{"formula": "Ca3 P1 Sb1", "sg": "Pmm2, No. 25", "xc": "r2SCAN+D3(BJ)", "volume [Å³ per atom]": 34.1}
{"formula": "ordered NaCl0.8Br0.2", "sg": "R-3m, No. 166", "xc": "HSE06", "calculated smallest direct gap [eV]": 5.580}
{"formula": "ordered In0.75Ga0.25Te0.25Se0.75", "sg": "P3m1, No. 156", "xc": "PBE+D3(BJ)", "lattice constant a [Å]": 4.049, "lattice constant c [Å]": 16.59, "density [g/cm³]": 5.488, "mean distance to the nearest neighbour [Å]": 2.655, "shortest distance from Te to its first shell of neighbours [Å]": 2.674, "longest distance from Te to its first shell of neighbours [Å]": 2.674}
{"formula": "HfNi2", "sg": "Fd-3m", "case": "on the lattice of HfW2", "xc": "PBE", "mean distance to the nearest neighbour [Å]": 2.849, "mean distance from the Ni site to its 6 nearest neighbours [Å]": 2.694}
{"formula": "Al3 In1 Mg3 O12 Sc2", "sg": "Cm, No. 8", "case": "+1% isotropic strain within the (001) plane", "xc": "r²SCAN", "mean electron effective mass [electron masses]": 0.43}
{"formula": "InAlPAs", "sg": "P3m1", "xc": "PBE0@PBE", "calculated smallest direct gap [eV]": 2.616}
{"formula": "Cd3 Se2 Sn1 Te2", "sg": "P4mm, No. 99", "case": "(001) in-plane biaxial strain of +3%, no out-of-plane cell relaxation", "xc": "LDA", "density of states within about 0.2 eV of the Fermi level [states/eV per atom]": 0.251, "energy relative to the unstrained cell [meV/atom]": 19.22, "mean in-plane stress, positive in tension [GPa]": 3.802}
{"formula": "TiSnS4", "case": "sheet", "xc": "HSE06", "calculated band gap [eV]": 0.87}